First-principles data

GaSc4InN6 (space group P3m1, No. 156) by PET-OMAD-S (machine-learned potential) → lowest zone-centre optic mode frequency (negative when imaginary) 80.64 cm⁻¹, lattice thermal conductivity (κxx + κyy + κzz)/3 at room temperature 6.862 W m-1 K-1, lattice thermal conductivity perpendicular to the c axis at room temperature 7.362 W m-1 K-1, lattice thermal conductivity parallel to c (300 K) 5.861 W m-1 K-1, average lattice thermal conductivity of the isotopically pure crystal at room temperature 6.872 W m-1 K-1